DFT results

At the ωB97X-D3(BJ) level, gaseous CrF3 (name: chromium trifluoride) shows a Hirshfeld charge of the chromium atom of 0.83 e, a charge on each fluorine atom by Hirshfeld partitioning of -0.28 e, a Hirshfeld spin population on the Cr atom of 2.88 and a Hirshfeld spin population ρ_spin of each F of 0.04. At the ωB97X-D3(BJ) level, gaseous Cr(PF3)3 (name: tris(trifluorophosphine)chromium) (remark: a ground state's spin is unsure) shows a Hirshfeld charge of the chromium atom of 0.11 e, a least positive Hirshfeld charge on one trifluorophosphine ligand of -0.09 e, a most positive Hirshfeld charge on one trifluorophosphine ligand of -0.01 e, a Hirshfeld spin population on the Cr atom of 3.63, a lowest Hirshfeld spin population on one trifluorophosphine ligand of 0.04 and a highest Hirshfeld spin population on one trifluorophosphine ligand of 0.16. At the ωB97X-D3(BJ) level, gaseous CrO2H(OiPr) (name: hydrido(isopropoxo)dioxochromium) shows a Hirshfeld charge of the chromium atom of 0.70 e, a Hirshfeld partial charge of each terminal O ligand at the Cr center of -0.30 e, a Hirshfeld atomic charge of the terminal H on the Cr centre of -0.06 e and an OiPr Hirshfeld charge of -0.03 e. At the ωB97X-D3(BJ) level, gaseous CrCl3⁻ (quintet, anion of: chromium trichloride) shows a Hirshfeld charge of the chromium atom of 0.33 e, a lowest Hirshfeld (stockholder) charge at any one chlorine centre of -0.45 e, a highest q_Hirshfeld among the Cl atoms of -0.44 e, a Hirshfeld spin population on the Cr atom of 3.77 and a Hirshfeld spin population ρ_spin of each Cl of 0.08. According to ωB97X-D3(BJ), gaseous CrBr2⁺ (quartet, cation of: chromium dibromide) has a Hirshfeld charge of the chromium atom of 0.81 e, a charge on each bromine atom by Hirshfeld partitioning of 0.10 e, a Hirshfeld spin population on the Cr atom of 3.32 and a Hirshfeld spin population ρ_spin of each Br of -0.16. According to ωB97X-D3(BJ), gaseous CrO2Br⁺ (singlet, cation of: bromodioxochromium) (remark: a ground state's spin is unsure) has a Hirshfeld charge of the chromium atom of 1.03 e, a charge on each oxygen atom by Hirshfeld partitioning of -0.11 e and a Hirshfeld charge of the bromine atom of 0.19 e. At the ωB97X-D3(BJ) level, gaseous CrCl⁺ (quintet, cation of: chromium monochloride) shows a Hirshfeld charge of the chromium atom of 1.12 e, a Hirshfeld charge of the chlorine atom of -0.12 e, a Hirshfeld spin population on the Cr atom of 3.92 and a Hirshfeld spin population on the Cl atom of 0.08. At the ωB97X-D3(BJ) level, gaseous CrO2Cl2 (name: dichlorodioxochromium) shows a Hirshfeld charge of the chromium atom of 0.70 e, a charge on each oxygen atom by Hirshfeld partitioning of -0.23 e and a charge on each chlorine atom by Hirshfeld partitioning of -0.12 e. At the ωB97X-D3(BJ) level, gaseous CrO2(NH2)2 (name: diamidodioxochromium) (remark: a structure keeps a stray imaginary mode) shows a Hirshfeld charge of the chromium atom of 0.76 e, a charge on each oxygen atom by Hirshfeld partitioning of -0.31 e and a net charge of each amido ligand from Hirshfeld population analysis of -0.07 e. At the ωB97X-D3(BJ) level, gaseous CrO2F⁺ (singlet, cation of: fluorodioxochromium) shows a Hirshfeld charge of the chromium atom of 1.24 e, a charge on each oxygen atom by Hirshfeld partitioning of -0.07 e and a Hirshfeld charge of the fluorine atom of -0.11 e. At the ωB97X-D3(BJ) level, gaseous Cr(CO)5⁺ (doublet, cation of: pentacarbonylchromium) (remark: a ground state's spin is unsure) shows a Hirshfeld charge of the chromium atom of 0.42 e, a lowest Hirshfeld charge on any carbonyl ligand of 0.11 e, a maximum Hirshfeld partial charge among the CO ligands of 0.12 e, a Hirshfeld spin population on the Cr atom of 0.90, a Hirshfeld spin population per carbonyl ligand (minimum value) of 0.01 and a highest Hirshfeld spin population among the CO ligands of 0.05. At the ωB97X-D3(BJ) level, gaseous CrOCl2⁻ (quartet, anion of: dichlorooxochromium) shows a Hirshfeld charge of the chromium atom of 0.39 e, a Hirshfeld charge of the oxygen atom of -0.52 e, a charge on each chlorine atom by Hirshfeld partitioning of -0.43 e, a Hirshfeld spin population on the Cr atom of 2.96, a Hirshfeld spin population on the O atom of -0.08 and a Hirshfeld spin population ρ_spin of each Cl of 0.06.